DFT results

* Ti$_3$Ni$_4$Si$_4$ [C2/m], $\mathrm{V_{Si}}^{0}$ center (9-fold site), 33-atom supercell, referenced to the pure elements: PET-OMat-S (machine-learned potential) formation energy 3.07 eV
* MgIrAgIn [F$\bar{4}$3m], $\mathrm{Ag_{Ir}}^{0}$ center, 32-atom supercell, referenced to the pure elements: PET-OMat-S (machine-learned potential) formation energy 0.22 eV
* ordered Cs$_{1.5}$Rb$_{0.5}$AgBi [Pm], $\mathrm{Ar_{i}}^{0}$ center, 32-atom supercell, referenced to the pure elements: HSE (remark: doubtful: it includes the strain energy of another functional's geometry) formation energy 1.02 eV
* W2Mo2STe7 [P3m1], neutral Te vacancy (site 6 of 7), 36-atom cell, from the pure elements: SOGGA (remark: doubtful: it includes the strain energy of another functional's geometry) formation energy 2.31 eV
* In5AlPSb5 [P1], neutral Sb vacancy (site 2 of 5), 36-atom cell, from the pure elements: HSE (remark: doubtful: it includes the strain energy of another functional's geometry) formation energy 3.44 eV
* Ba$_3$Ge$_4$ [Cmmm], $\mathrm{V_{Ba}}^{0}$ center (site 2 of 5), 28-atom supercell, Ba-rich conditions: PET-OMat-S+D3(BJ) (machine-learned potential) formation energy 2.74 eV
* Hg$_3$Zn$_4$S$_7$ [I$\bar{4}$m2], $\mathrm{V_{S}}^{0}$ center (site 3 of 4), 28-atom supercell, referenced to the pure elements: GGA-PBEsol formation energy 1.93 eV
* GaAlSe$_3$, $\mathrm{V_{Al}}^{0}$ center in a sheet, 60-atom supercell, referenced to the pure elements: r²SCAN formation energy 5.18 eV
* Na$_5$H$_4$F [R$\bar{3}$m], $\mathrm{V_{Na}}^{0}$ center (site 3 of 3), 30-atom supercell, referenced to the pure elements: HSE (remark: doubtful: it includes the strain energy of another functional's geometry) formation energy 3.64 eV
* Ba$_4$Pd$_3$ [I$\bar{4}$3d], $\mathrm{Ba_{i}}^{0}$ center, 28-atom supercell, Ba-rich conditions: GGA-PBEsol formation energy 1.57 eV
* BaAu$_3$Ga$_2$ [P6/mmm], $\mathrm{V_{Au}}^{0}$ center, 36-atom supercell, referenced to the pure elements: OFR2 (remark: doubtful: it includes the strain energy of another functional's geometry) formation energy 0.80 eV
* KLaSiSe$_4$ [P2$_1$], $\mathrm{V_{La}}^{0}$ center, 28-atom supercell, referenced to the pure elements: GGA-PBEsol (remark: doubtful) formation energy 7.47 eV
* CrB$_2$ [P6$_3$/mmc], $\mathrm{Cr_{B}}^{0}$ center (site 2 of 3), 48-atom supercell, Cr-rich conditions: MS1 (remark: doubtful: it includes the strain energy of another functional's geometry) formation energy 5.35 eV
* Mo3Pd13 [Amm2], neutral Pd-on-Mo antisite (next to 1 Mo and 11 Pd), 32-atom cell, Mo-rich: rVV10 (remark: doubtful: it includes the strain energy of another functional's geometry) formation energy -0.02 eV
* ZrTa$_3$Ir$_4$Si$_4$ [Pm], $\mathrm{V_{Ir}}^{0}$ center (site 3 of 4), 24-atom supercell, referenced to the pure elements: vdW-DF-cx (remark: doubtful: it includes the strain energy of another functional's geometry) formation energy 2.89 eV
* Cd$_5$ZnS$_5$Te [Cm], $\mathrm{H_{i}}^{0}$ center, 36-atom supercell, referenced to the pure elements: r²SCAN (remark: doubtful) formation energy 1.96 eV